Formula; Symmetry; Case; Functional; Remark; Calculated largest E_g near the Fermi energy [eV]
tetragonal Ag2MgS4Ti; I-4, No. 82; phosphorus dopant on a sulfur site, 1 in 16; HISS; doubtful; 1.315